Simulation summary

Task: estimate the GGA-PBEsol result for MgCdZn2Se4 [I-42m].
Answer: cell volume per atom 24.6 Å³ per atom